First-principles data

Q: What does DFT (r2SCAN) give for hcp Ag?
A: The density of states N(E) averaged over approximately E_F ± 0.2 eV is 0.271 states/eV per atom and the average Fermi velocity is 13.85 10⁵ m/s.

Q: What does optB88-vdW give for a sheet of WVS4 (C2/m) (2 layers)?
A: The density of states N(E) averaged over approximately E_F ± 0.2 eV is 0.517 states/eV per atom.

Q: What does DFT-PBEsol give for the (11-20) surface of MoP (P-6m2) (9.6 Å film)?
A: The density of states N(E) averaged over approximately E_F ± 0.2 eV is 0.906 states/eV per atom.

Q: What does DFT-PBE give for a slab model of the (001) surface of InP (approx. thickness 14 Å, Al instead of the outermost In) (remark: doubtful)?
A: The density of states N(E) averaged over approximately E_F ± 0.2 eV is 0.518 states/eV per atom.

Task: estimate the DFT-PBE result for the (100) surface plane of PdPtSn8 (C222) (9.6 Å thick).
Answer: density of states N(E) averaged over approximately E_F ± 0.2 eV 0.423 states/eV per atom

Task: estimate the DFT (r2SCAN) result for the (010) surface of NiSi (Pmmn) (4.9 Å film).
Answer: density of states N(E) averaged over approximately E_F ± 0.2 eV 0.514 states/eV per atom

Q: What does PBE+D3(BJ) give for a slab model of the (100) surface of NaAlSi (approx. thickness 8 Å, Sn instead of the outermost Al) (remark: doubtful)?
A: The density of states N(E) averaged over approximately E_F ± 0.2 eV is 0.158 states/eV per atom.

Task: estimate the DFT-PBE result for Pt2Si3 (P63/mmc).
Answer: density of states N(E) averaged over approximately E_F ± 0.2 eV 0.291 states/eV per atom

Q: What does DFT-PBE give for the (11-20) surface plane of AuGaAl (R-3m) (8.5 Å thick) (remark: doubtful)?
A: The density of states N(E) averaged over approximately E_F ± 0.2 eV is 0.428 states/eV per atom.

Q: What does r²SCAN+rVV10 give for a sheet of SnSTe (P3m1) (2 layers)?
A: The density of states N(E) averaged over approximately E_F ± 0.2 eV is 0.256 states/eV per atom.

Q: What does DFT-PBE give for the (110) surface plane of CoNiSi (F-43m) (9.5 Å thick)?
A: The density of states N(E) averaged over approximately E_F ± 0.2 eV is 1.406 states/eV per atom, the spin polarisation of the electronic states near the Fermi level is -59.02 % and the largest single-site spin moment (m_max) is 1.637 Bohr magnetons.

Task: estimate the DFT-PBEsol result for the (001) surface plane of Ba2CuO3 (Immm) (12.9 Å thick) (remark: doubtful).
Answer: density of states N(E) averaged over approximately E_F ± 0.2 eV 0.112 states/eV per atom

Q: What does DFT-PBEsol give for the (001) surface of W2Mo (I4/mmm) (9.4 Å film)?
A: The density of states N(E) averaged over approximately E_F ± 0.2 eV is 0.981 states/eV per atom.

Q: What does DFT (r2SCAN) give for the (001) surface plane of TiCu2 (Cmcm) (10.9 Å thick)?
A: The density of states N(E) averaged over approximately E_F ± 0.2 eV is 0.628 states/eV per atom.

Task: estimate the DFT-PBE result for TiTaSi2 (P-6m2).
Answer: density of states N(E) averaged over approximately E_F ± 0.2 eV 0.411 states/eV per atom and average Fermi velocity 6.697 10⁵ m/s

Q: What does PBE+SOC give for ZrSeTe (P3m1)?
A: The density of states N(E) averaged over approximately E_F ± 0.2 eV is 0.274 states/eV per atom and the average Fermi velocity is 4.168 10⁵ m/s.

Task: estimate the r²SCAN+D3(BJ) result for a nanosheet of NbZrS2Te2 (P2/m) (1-layer-thick film) (remark: doubtful: the k-mesh, or the interpolation on it, may be too coarse).
Answer: density of states N(E) averaged over approximately E_F ± 0.2 eV 0.595 states/eV per atom

Q: What does vdW-DF-cx give for the (100) surface plane of rutile-type PdF2 (P42/mnm) (9.6 Å thick)?
A: The density of states N(E) averaged over approximately E_F ± 0.2 eV is 0.769 states/eV per atom.

Q: What does DFT (r2SCAN) give for the (0001) surface plane of hcp Cu (P63/mmc) (10.3 Å thick)?
A: The density of states N(E) averaged over approximately E_F ± 0.2 eV is 0.337 states/eV per atom.

Q: What does DFT-PBE give for the (100) surface of Co2HfSi2 (I4/mmm) (5.5 Å film)?
A: The density of states N(E) averaged over approximately E_F ± 0.2 eV is 1.022 states/eV per atom.

Q: What does DFT (LDA) give for the (100) surface plane of Cu3Al (Pmmn) (4.2 Å thick)?
A: The density of states N(E) averaged over approximately E_F ± 0.2 eV is 0.453 states/eV per atom.

Q: What does DFT-PBEsol give for the (10-10) surface plane of CV2 (P-3m1) (5.0 Å thick)?
A: The density of states N(E) averaged over approximately E_F ± 0.2 eV is 1.323 states/eV per atom.

Q: What does DFT (LDA) give for a slab model of the (11-20) surface of TlPb (around 10 Å thick, {110} surface in the parent cubic setting, substitutional In on the outermost Pb sites)?
A: The density of states N(E) averaged over approximately E_F ± 0.2 eV is 0.501 states/eV per atom.

Task: estimate the MS2 result for HfZr (P-6m2).
Answer: density of states N(E) averaged over approximately E_F ± 0.2 eV 0.814 states/eV per atom and average Fermi velocity 3.644 10⁵ m/s